Computed values

crystal, space group, system, functional, remark, result, experiment
Rb16MgHg7F32, Pmmm, (010) surface, r2SCAN, -, surface energy 0.25 J/m^2, -
LuVO3, Pnma, -, r²SCAN+U, -, calculated electronic band gap 1.03 eV, -
Pd3Te2, Cmcm, -, r2SCAN, -, magnetic moment per atom 0.00 Bohr magnetons per atom, -
SnMo5O8, P2_1/c, -, r²SCAN+U, -, compression modulus 86 GPa, -
Sc4As3Te, Cmmm, -, PBEsol, -, D_calc 5.29 g/cm^3; decomposition energy ΔE_d (compound minus competing phases) 38 meV per atom; total DOS at the Fermi energy 0.26 per eV per atom, -
Au2SiO3, P2_12_12_1, -, HSE06, -, calculated lowest direct bandgap 2.15 eV; calculated fundamental gap including spin–orbit effects 1.63 eV, -
ZrRu2, P63/mmc, (11-20) surface, r2SCAN, -, electron work function 4.24 eV, -
KMg2Au3, Cmcm, (110) face, r2SCAN, -, surface energy 0.59 J/m^2, -
CaPd6BAs, F-43m, -, r2SCAN, -, formation energy -0.39 eV per atom, -
SmAuSb2, P4/nmm, -, r²SCAN+rVV10, -, shear modulus of elasticity 33 GPa; Young's modulus 87 GPa, -
Sc2FeRh5B2, P4/mbm, -, r2SCAN, -, maximum magnetic moment on an individual atom 3.47 μ_B; saturation magnetisation μ_0M_s 0.42 T; absolute spin polarisation at the Fermi level 8 %; magnetic energy difference ΔE = E_other − E_FM (lowest-energy other order) 47 meV per magnetic atom, "saturation moment per atom = 0.33 μB (ordered Ti3Co5B2 type, maximum measured value)"
ZnIn2GeN4, I-42m, -, r2SCAN, -, compression modulus 159 GPa, -
SnSb2Te3, P3m1, (11-20) surface, r²SCAN+rVV10, -, surface energy 0.52 J/m^2, -
MgMoO4, P-1, no spin, r2SCAN, -, compression modulus 135 GPa, -
Cd4Se3S, Pmn2_1, interstitial Cu atom (Cu_i), a hydrogen-like model (on r²SCAN's band mass), a hydrogen-like estimate, donor level below the CBM 0.02 eV; depth of the defect's deepest level from the nearer band edge 0.02 eV, -
MgZnO2, Pna2_1, -, r²SCAN+rVV10, -, magnetic moment per atom 0.00 Bohr magnetons per atom, -
MgHgTe2, R3m, -, "derived from HSE06, and from the study of doping limits (r²SCAN+rVV10, against HSE06's band edges)", -, doping-limit window width 1.28 eV, -
Be2SnSiP4, I-4, -, r2SCAN, -, calculated electronic band gap 1.17 eV, -
Sr4Ti3O10, I4/mmm, Sb on Ti's site, a hydrogen-like model (on r²SCAN's band mass), a hydrogen-like estimate, donor level below the CBM 0.00 eV; depth of the defect's deepest level from the nearer band edge 0.00 eV, -
M'-yttrium tantalate, -, -, r²SCAN+rVV10, -, "electron DOS mass 2.97 m_0; m*_DOS,h 2.42 m_0; minimum energy separation to the next conduction band for states near the CBM 0.12 eV; m*_e along the lightest axis 1.25 m_0; heaviest principal electron mass 2.49 m_0; energy separation between the CBM and the opposite-spin conduction band edge 0.00 eV", -
Lu3NbO7, C222_1, -, r2SCAN, -, shear modulus of elasticity 86 GPa; Young's modulus 218 GPa, -
C14 WFe2, -, (0001) face, r2SCAN, -, surface energy 2.96 J/m^2, -
KCuHfTe3, Cmcm, -, r²SCAN+rVV10, -, magnetic moment per atom 0.00 Bohr magnetons per atom, -
HfRhSi, Pnma, (013) face, r2SCAN, -, surface energy 2.24 J/m^2, -